the PuBi2 (021) surface (Cmcm) was studied in r2SCAN+rVV10, where its surface energy σ equals 0.7 J m-2.
Within G₀W₀@HSE06 with spin-orbit coupling, 1T-HfTe2 (P-3m1) is found to have an E_inv (G0W0, negative for inverted bands) of 0.52 eV and an energy margin of the topological classification (G0W0) of 0.52 eV.
ZrInAl (I41/amd) was studied in r2SCAN meta-GGA, where its Ep,mid/Ep,max of the three principal plasma energies equals 1, its planar-surface αs equals 45 %, its T_vis (daylight, 10 nm thick film) equals 21 %, its plasmonic quality factor −ε1/ε2 at 633 nm equals 0.00, its reflectivity R(λ = 633 nm) equals 52 % and its polarization contrast in reflectance at 633 nm equals 1 points.
Within Boltzmann equation in r2SCAN+rVV10, AgCdAlTe3 (Cm) is found to have an off-diagonal fraction κOD/κL at 300 K (BTE, r2SCAN) of 3.58 %, a r2SCAN Boltzmann-transport lattice thermal conductivity anisotropy (highest/lowest direction) at 300 K of 1.32, a lowest principal lattice thermal conductivity at 300 K from the phonon Boltzmann equation with r2SCAN force constants of 1.55 W/m-K, an average phonon broadening relative to mode frequency at 300 K from the BTE with the r2SCAN functional of 3.27 % and a Tr(κL)/3 at 300 K from DFT (r2SCAN) and the Boltzmann transport equation of 1.74 W/m-K.
Within G₀W₀@r2SCAN (with r2SCAN's spin-orbit coupling added), Pb3Ga3SbSi2O14 (P321) is found to have a computed lowest direct energy gap at the G0W0 level including spin–orbit interaction of 4.94 eV and a computed difference between the direct and fundamental band gaps (G0W0+SOC) of 0.23 eV.
Within Boltzmann equation in r2SCAN, LiInS2 (Pna21) is found to have an off-diagonal fraction κOD/κL at 300 K (BTE, r2SCAN) of 1.54 %, a r2SCAN Boltzmann-transport lattice thermal conductivity anisotropy (highest/lowest direction) at 300 K of 1.22, a lowest principal lattice thermal conductivity at 300 K from the phonon Boltzmann equation with r2SCAN force constants of 5.95 W/m-K, an average phonon broadening relative to mode frequency at 300 K from the BTE with the r2SCAN functional of 1.19 % and a Tr(κL)/3 at 300 K from DFT (r2SCAN) and the Boltzmann transport equation of 6.43 W/m-K. Experiment gives LiInS2 (Pna21) a thermal conductivity of 0.076 W/(cm K).
La2TiO5 (Cmcm) was studied in HSE06 hybrid DFT, where its computed Eg (direct) equals 4.85 eV, its computed band gap with SOC equals 4.78 eV, its crystallographic density Dx equals 5.32 g/cm^3 and its energy relative to competing phases equals 26 meV/atom. Measurements on La2TiO5 (Pnma) find a density of 5500 kg/m³.
Sn2O3 (P21/c) was studied in HSE06 hybrid DFT, where its computed Eg (direct) equals 2.62 eV.
Within r2SCAN meta-GGA, the Sr2Cd15Sn2 (0001) surface (R-3m) is found to have a surface energy σ of 0.7 J m-2.
brookite titanium dioxide was studied in HSE06 with spin-orbit coupling, where its E_inv (HSE06, negative for inverted bands) equals 4.05 eV, its HSE06 band gap including spin–orbit coupling equals 3.87 eV and its topological energy gap from the HSE06 hybrid functional equals 0.00 eV.
Within r2SCAN meta-GGA, Ruddlesden-Popper Ba2SnO4 (I4/mmm) is found to have a lattice thermal conductivity along the most conductive direction at 300 K (BTE, r2SCAN) of 6.70 W/m-K.
La2Zr2O5Se2 (I4/mmm) was studied in r2SCAN with independent particles and HSE06's gap, where absorption reaches 1 per μm (remark: 0.48 eV above the gap), where its photon energy at which the absorption coefficient reaches 1 μm⁻¹ equals 3.25 eV.